DFT results

α-cristobalite SiO2(101) with 4.9 single silanols per nm², C atom (in C4H10Ga; bonded to 3 H and C; one of 2 alike) of the adsorbed product of the step O-H* + GaEt3 → O-GaEt2* + C2H6, coverage 0.61 per nm² | HSE06 ΔSCF on r²SCAN+rVV10 geometries (remark: not checked against measurements; the product may have lower forms) | core-level C 1s binding-energy shift (relative to C bonded to 3 H and C in gaseous GaEt3): -0.47 eV
clean Ru(0001), C atom (in C9H10O3Ru; bonded to O, and to 3 Ru of the surface) of reacted tricarbonyl(2,3-dimethylbutadiene)ruthenium (split into C8H10O2Ru (on Ru) and CO (on Ru)), coverage 0.99 per nm² | PBEsol ΔSCF on r²SCAN+rVV10 geometries (remark: not checked against measurements; other products may be lower) | core-level C 1s binding-energy shift (relative to C bonded to O and Ru in gaseous Ru(dmbd)(CO)3, after adding the adsorbate-free surface's work function): -2.83 eV
Si(100)-(2×1) with one OH and one H coadsorbed on each dimer in a non-alternating arrangement along the row, C atom (in a molecule with no bond to the surface; bonded to H and 2 O) of intact adsorbed HCOOH, coverage 0.85 per nm² | HSE06 ΔSCF on r²SCAN+rVV10 geometries (remark: not checked against measurements; at best metastable, as a reacted form is lower; less sure, as electrons probably drifted into a level that the hole pulls down; a charge-transfer final state, so the main line may lie higher) | core-level C 1s binding-energy shift (relative to C bonded to H and 2 O in gaseous HCOOH): -2.67 eV
Ir(111), with a quarter layer of O in fcc hollows (2×2), C atom (bonded to 3 H and Si; one of 3 alike) of intact adsorbed SiMe3(NMe2), coverage 0.98 per nm² | PBEsol ΔSCF on r²SCAN+rVV10 geometries (remark: not checked against measurements; at best metastable, as a reacted form is lower) | core-level C 1s binding-energy shift (relative to C bonded to 3 H and Si in gaseous SiMe3(NMe2), after adding the adsorbate-free surface's work function): -0.18 eV
clean Mo(110), C atom (in C6H5S; bonded to H and 2 C, and to 2 Mo of the surface) of reacted PhSH (split into C6H5S (on Mo) and H (on Mo)), coverage 0.89 per nm² | RPBE ΔSCF on r²SCAN+rVV10 geometries (remark: not checked against measurements; other products may be lower) | core-level C 1s binding-energy shift (relative to C bonded to H and 2 C in gaseous PhSH, 1.39 and 1.39 Å from its heavy neighbours, after adding the adsorbate-free surface's work function): -1.01 eV
bare (-111) surface of monoclinic HfO2, C atom (in C4F5; bonded to 2 C) of reacted hexafluorobutadiene (split into C4F5 (on Hf and O) and F (on Hf)), coverage 0.76 per nm² | r²SCAN ΔSCF on r²SCAN+rVV10 geometries (remark: not checked against measurements; other products may be lower) | core-level C 1s binding-energy shift (relative to C bonded to 2 C and F in gaseous C4F6): -3.71 eV | initial-state part of the C 1s shift (relative to C bonded to 2 C and F in gaseous C4F6): -2.19 eV | final-state (screening) part of the C 1s shift (relative to C bonded to 2 C and F in gaseous C4F6): -1.52 eV
amorphous Al2O3 with a surface fluorine density of 7.2 nm⁻², C atom (bonded to 3 H and Si; one of 3 alike) of intact adsorbed SiMe3Cl, coverage 0.90 per nm² | PBEsol ΔSCF on r²SCAN+rVV10 geometries (remark: not checked against measurements; one small patch, and a learned potential made the glass; the surface is metastable, as it has a lower form) | core-level C 1s binding-energy shift (relative to C bonded to 3 H and Si in gaseous SiMe3Cl): 0.11 eV
model 4 of SiO2 on polar 4H-SiC surfaces, C atom (bonded to 4 Si at 1.83 to 1.91 Å; 2.7 Å from the defect's centre; 1.4 Å into the 4H-SiC from the interface at the Si face (0001) of 4H-SiC) at a C dangling bond (backed by three Si, a C adatom on the hollow site) (charge -1; 0.4 Å into the amorphous SiO2 from the interface at the Si face (0001) of 4H-SiC) in a stack | PBEsol ΔSCF on HSE06 geometries (remark: atoms' shifts narrowly missed their lab check; one small model of the interface) | core-level C 1s binding-energy shift (relative to the same atom without the defect): -0.66 eV | initial-state part of the C 1s shift (relative to the same atom without the defect): -0.62 eV | final-state (screening) part of the C 1s shift (relative to the same atom without the defect): -0.04 eV